DFT results

## Cs2Hf6P3Te6 (P-31m), (0001) surface
r2SCAN+rVV10 results
work function: 1.48 eV

## BaW4N5(1 1 2) surface (P4/mmm, no. 123)
r2SCAN+rVV10 results
work function: 3.89 eV

## RbLa4InTe4 (P-3m1), (0001) surface
r2SCAN+rVV10 results
work function: 2.63 eV

## SrCa3Zr16C12N8(0001) surface (R-3m, no. 166)
DFT (r2SCAN) results
work function: 2.70 eV

## LaZrN2 (R-3m), (10-14) surface
DFT (r2SCAN) results
work function: 1.67 eV

## Ta2Ge3Si(11-20) surface (P3112, no. 151)
DFT (r2SCAN) results
work function: 4.33 eV

## WFeSi (Pnma), (210) surface
DFT (r2SCAN) results
work function: 4.80 eV

## SrMgPd(1 0 1) surface (Pnma, no. 62)
DFT (r2SCAN) results
work function: 2.62 eV

## Au4Ti11N8(0001) surface (R-3m, no. 166)
DFT (PBEsol) results
work function: 4.43 eV

## Y5Sn3(11-22) surface (P63/mcm, no. 193)
DFT (r2SCAN) results
work function: 3.54 eV

## Hf3Ge(3 1 0) surface (P42/n, no. 86)
DFT (r2SCAN) results
work function: 3.57 eV

## Ti10O19 (P-1), (011) surface
DFT (r2SCAN) results
work function: 4.23 eV

## TiAl2Ge(1 1 2) surface (I4/mmm, no. 139)
DFT (r2SCAN) results
work function: 4.17 eV

## Pr2Ru3Ge5(0 0 1) surface (P4/mnc, no. 128)
DFT (r2SCAN) results
work function: 3.88 eV

## CsTi2TaS6(11-24) surface (P-6c2, no. 188)
DFT (r2SCAN) results
work function: 4.19 eV

## Ag3Zn(0001) surface (P63/mmc, no. 194)
DFT (r2SCAN) results
work function: 4.57 eV